DFT results

Within HISS, near-interface O vacancy in SiO2/Si(111) (3.3 Å from interface 1 in a-SiO2, coordinated by 2 Si) (remark: one site in one model; shallow levels aren't counted) is found to have a charge state stable for all Fermi levels in the Si band gap of 0.00 e.